First-principles data

| Crystal | Symmetry | Functional | Result | experiment |
|---|---|---|---|---|
| ordered Hf0.5Ti0.5O2 | P2_12_12 | PBEsol | unit-cell parameter a 4.705 angstrom; b 5.081 angstrom; unit cell dimension c 5.628 angstrom; mass density 7.168 g/cc; mean nearest-neighbour (NN) spacing 1.960 angstrom; shortest nearest-neighbor distance 1.898 angstrom | Hf0.5Ti0.5O2 (Pbcn): density = 7.21 g/cm³ |
| ordered Zn0.5Cd0.5Ge0.5Si0.5O3 | Pc | r2SCAN | mean separation ⟨d⟩ between zinc and its 4 closest neighbors 2.111 angstrom; mean separation ⟨d⟩ between cadmium and its 4 closest neighbors 2.238 angstrom | - |